Simulation summary

a-Si$_3$N$_4$ surface bearing 4.3 NH$_2$ groups and 4.3 NH groups per nm², reaction N-H* + Co(iPr-amd)2 → N-Co(iPr-amd)* + HiPr-amd (Co(iPr-amd)2 = bis(N,N'-diisopropylacetamidinato)cobalt), supercell area of 2.33 nm² by r²SCAN+rVV10 (remark: its edge-sharing tetrahedra may be unusually reactive; one patch of a glass that a learned potential made; the slab has a lower form) → length of the new Co-N bond in the product 1.89 Å